Simulation summary

[r²SCAN] Sr2LaCu4 (R-3m): V/N = 26.6 Å³/atom